trigonal In<sub>3</sub>P<sub>2</sub>As [P-3m1] (+1% uniaxial strain along [0001]) was studied in LDA, where its near-Fermi-level density of states (DOS, window half-width ≈ 0.2 eV) equals 0.502 states/eV per atom.
Within r2SCAN+D3(BJ), 2H-NbS<sub>2</sub> (+3% uniaxial strain along [11-20], other dimensions held) is found to have a lowest zone-center optical phonon frequency (negative if imaginary) of 32.38 cm^-1.
Experiment gives unstrained NaCl (NaCl structure, Fm-3m) a band gap of 8.6 eV. NaCl (sodium chloride) (+2.4% biaxial strain in the (110) plane) was studied in rSCAN, where its theoretical min. direct gap equals 5.800 eV.
Within HSE06, M'-type LuTaO<sub>4</sub> is found to have a theoretical band gap E<sub>g</sub> of 5.68 eV.
Within r2SCAN-L, tetragonal LaZnGe<sub>2</sub>Si [I4mm] is found to have a theoretical band gap E<sub>g</sub> of 0.00 eV.
RhNi7 [Fm-3m] was studied in HSE06, where its bulk modulus B<sub>0</sub> equals 166 GPa.
Within TASK, cubic K<sub>2</sub>PbZnF<sub>6</sub> (potassium lead zinc fluoride) [Fm-3m] is found to have a theoretical band gap E<sub>g</sub> of 5.92 eV.
Within SevenNet-l3i5 (machine-learned potential), KAuF4 [I4/mcm] is found to have a lowest zone-center optical phonon frequency (negative if imaginary) of 46.74 cm^-1.